First-principles data

Q: What does r²SCAN+rVV10//rev-vdW-DF2 give for RhF₆* → RhF₅* + F* on Rh(111) already carrying 15.9 × 10¹⁴ Zn adatoms/cm² (A = 1.01 nm²) (remark: the same calculation in rev-vdW-DF2 missed its lab check on clean surfaces' barriers; the slab's lower magnetic state isn't used; further bonds break past the saddle)?
A: The energy of the transition state relative to the gas-phase reactant is -5.99 eV.

Q: What does rev-vdW-DF2 give for the reaction (CH3)3CNH2* → CH3C(CH2)(CH3)NH2* + H* on Mo(110) precovered with 2.3 (Cp) per nm² (1.75 nm² cell) (remark: this method missed its lab check on clean surfaces' barriers; any barrier to entering the layer is left out)?
A: The energy of the transition state relative to the gas-phase reactant is -0.33 eV.

Task: estimate the optB88-vdW//rev-vdW-DF2 result for the reaction Ru(C6H6)(chd)* → Ru(chd)* + C6H6* on Ru(0001) precovered with 7.5 CO per nm² (1.59 nm² cell, chd: 1,3-cyclohexadiene) (remark: the same calculation in rev-vdW-DF2 missed its lab check on clean surfaces' barriers; the path may rise further; any barrier to entering the layer is left out; only an estimate, as no saddle converged).
Answer: energy of the transition state relative to the gas-phase reactant -0.94 eV

Task: estimate the RPBE//rev-vdW-DF2 result for the reaction Cu(P(CH3)3)(Cp)* → Cu(Cp)* + P(CH3)3* on Al-terminated θ-CuAl2(001) precovered with 16.4 H per nm² (A = 1.83 nm²) (remark: the surface itself rearranges; the layer rearranges into a higher form than its reference, and a lower one may exist; may include a further rebuilding of the surface).
Answer: energy of the transition state relative to the gas-phase reactant 1.35 eV and energy of the transition state less that on the clean surface, both relative to the gas 1.40 eV

Q: What does optB88-vdW//rev-vdW-DF2 give for the reaction CH3CH2OH* → CH3CH2O* + H* on Ir(111) precovered with 1.9 (Cp) per nm² (1.61 nm² cell) (remark: the same calculation in rev-vdW-DF2 missed its lab check on clean surfaces' barriers; the layer has a lower arrangement that the search missed; any barrier to entering the layer is left out)?
A: The energy of the transition state relative to the gas-phase reactant is -0.08 eV.

Task: estimate the r²SCAN+rVV10//rev-vdW-DF2 result for the reaction Co(CO)3(NO)* → Co(CO)3* + NO* on Si-terminated CoSi2(111) precovered with 2.7 N(CH3)2 per nm² (1.12 nm² cell) (remark: the same calculation in rev-vdW-DF2 missed its lab check on clean surfaces' barriers; any barrier to entering the layer is left out; DFT didn't follow the whole path).
Answer: energy of the transition state relative to the gas-phase reactant -0.43 eV

Task: estimate the optB88-vdW//rev-vdW-DF2 result for Cl loss from SiH₂Cl₂* to give SiH₂Cl* and Cl* on the Si-terminated (112) facet of tetragonal-phase WSi₂ already carrying 12.9 O adatoms per nm² (A = 1.24 nm²) (remark: the same calculation in rev-vdW-DF2 missed its lab check on clean surfaces' barriers; the barrier may be too high, as the path starts above the reactants' lowest state; the surface itself rearranges; the layer rearranges into a higher form than its reference, and a lower one may exist; may include a further rebuilding of the surface).
Answer: energy of the transition state relative to the gas-phase reactant 2.06 eV

Q: What does r²SCAN+rVV10//rev-vdW-DF2 give for the dissociation of adsorbed AlH(CH₃)₂ into adsorbed Al(CH₃)₂ and adsorbed H on the Al-terminated (100) surface of RuAl precovered with 3.1 cyclopentadienyl (Cp) per nm² (A = 1.61 nm²) (remark: the same calculation in rev-vdW-DF2 missed its lab check on clean surfaces' barriers; any barrier to entering the layer is left out)?
A: The energy of the transition state relative to the gas-phase reactant is -0.28 eV.